First-principles data

1. a-HfO2 (6.7 OH/nm²), reaction O-[C4H12NSi]* + MoO2Cl2 → O-MoOCl2(O[C4H12NSi])* at a full inhibitor layer of bis(dimethylamino)dimethylsilane (bound by SiMe2(NMe2)2 + H* → SiC4H12N* + C2H7N; 1.7 per nm²), 1.19 nm² cell: HSE06-D3(BJ)//r2SCAN+rVV10 (remark: not checked against measurements; an unconfirmed saddle; one patch of a glass that a learned potential made) transition-state energy referenced to the reactants at infinite separation 0.78 eV, energy barrier with respect to the adsorbed state 2.51 eV